Crystal	Space group	System	experiment	Method	Remark	Result
beta-trisilicon tetranitride	-	(0001) surface plane, thickness t = 5.9 Å	Si3N4 (amorphous): electron affinity = 2.1 eV	RPBE	-	electron affinity 3.6 eV
monoclinic PdTeSe	P21/c, #14	(010) surface plane, thickness t = 9.6 Å	-	GGA-PBE	-	work function 4.8 eV
tetragonal YScN2	P4/nmm, #129	(100) surface plane, thickness t = 6.7 Å	-	HSE06 hybrid DFT	-	calculated smallest direct gap 1.826 eV
orthorhombic Sc5In2N7	Immm, #71	mercury substitutional on indium, 1/4 substitution	-	DFT-LDA	doubtful: it includes the strain energy of another functional's geometry	substitution energy 3.1 eV